{"formula": "gaseous SiCl(NH2)3", "case": "name: triaminochlorosilane", "xc": "binary-encounter-Bethe (BEB) theory on Hartree-Fock orbitals with an ωB97M-V threshold", "remark": "this method missed its lab check", "maximum total electron ionization cross section σ_max [Å²]": 13.3}